With r2SCAN+rVV10, we obtain for tetragonal K2MgGeTe4 (I-42m) a mean atomic volume of 33 Å^3/atom.
With HSEsol, we obtain for orthorhombic In32TeSe32S15 (Imm2) a mean atomic volume of 33 Å^3/atom.